Simulation summary

1. silicon vacancy (V_Si) in the vicinity of the Si(001)-HfSiO₄ interface, 4.6 Å inside the Si at interface 1, the upper (001) face against HfSiO₄, a site bonded to 4 Si, Fermi level at Si VBM, with Si as reservoir: HISS (remark: one site in one model; a nearby site is lower; a lower state of another sort isn't counted; not converged with the cell's size; not checked against measurements) defect formation energy in charge state +1 3.58 eV, defect formation energy in charge state -1 4.86 eV
2. amorphous SiO₂ with a surface concentration of 1.4 free –OH sites/nm², etch step (*O)2SiF2 + HF(g) + H2O(g) → (*O)SiF3 + *OH + H2O(g) (HF breaking the Si-O back bond, with H2O as the proton's relay; once the site has reacted with 1 HF), Si site with initial bond lengths Si-F 1.58, 1.58 Å and Si-O 1.59, 1.60 Å, breaking the 1.60 Å bond, 1.45 nm² cell: HSE06-D3(BJ)//r2SCAN+rVV10 (remark: not checked against measurements; a better way to the gas may need less; one patch of a glass that a learned potential made; one site of one small amorphous model; the surface is metastable, as it has a lower form) E_des of the gaseous product 1.11 eV
3. uncoated ZrN(100) substrate, ordered monolayer of the phosphonic acid C18H39O3P (R-PO(OH)2 → RPO3H* + ½ H2, R = octadecyl), coverage 3.82 molecules nm⁻², 2 per surface cell: rev-vdW-DF2 (remark: this kind of calculation missed its lab check) height of the monolayer's topmost atom above that of the uncoated surface, excluding hydrogen atoms 18.6 Å
4. hydrolytic Si–N bond cleavage in the silicon nitride model cluster Si(OH)₃–N(SiH₃)₂ by water with CH₃COOH assistance in the aqueous phase, 3 additional explicit H₂O, etchant at 1 mol L⁻¹, alternative pathway (associative) rather than the lowest found: ωB97M-V/C-PCM//B3LYP-D4 (remark: this method missed its lab check; ωB97M-V's Si-N barriers are far below those from measured etch rates) ΔG‡ at 25 °C (maximum rise in G from the reactants or any prior minimum) 88.4 kJ/mol
5. (0001)-oriented β-Si₃N₄ with 6.0 NH₂ and 6.0 NH surface species per nm², band of the twist of NH2 bonded to Hf and Si (the lower in wavenumber of 2 such; one mode per cell) at the reacting site after the step N-HfCl(NH2)2* + NH3 → N-Hf(NH2)3* + HCl (earlier: HfCl4 binds at N-H and loses Cl as HCl, then NH3 replaces the grafted group's Cl with NH2, releasing HCl (twice)), 1.5 nm² per periodic cell: r2SCAN+rVV10 (remark: the product may have lower forms) contrib. of named motion to band 49 %
6. bare Al(111) surface, band of the symmetric C-H stretch of CH3 bonded to N (one mode per cell) at the reacting site after the step SiMe3(NMe2) → SiMe3* + NMe2*, 1.1 nm² per periodic cell: rev-vdW-DF2 (remark: not checked against measurements; the product may have lower forms) absolute IR intensity A per cell (E-field perpendicular to the surface) 0.9 km/mol
7. Sn substituting for Ti at the (131) twin boundary in C54 TiSi2, substituting on the most open Ti site, one solute atom per 0.73 nm², with a the shortest axis and c the longest: r2SCAN (remark: not checked against measurements) solute segregation energy, referenced to a substitutional site in bulk TiSi₂ (negative values favour segregation) -0.20 eV
8. reaction of adsorbed Ru(acac)3 with adsorbed H to Ru(acac)2* + Hacac* on Ru(10-15), Hacac: acetylacetone (enol), acac: acetylacetonate: optB88-vdW//rev-vdW-DF2 (remark: the same calculation in rev-vdW-DF2 missed its lab check; the path may rise further; the barrier may be far too high, as the path may not begin at the reactant's lowest pose; only an estimate, as no saddle converged) activation barrier with respect to the separately adsorbed reactants 0.53 eV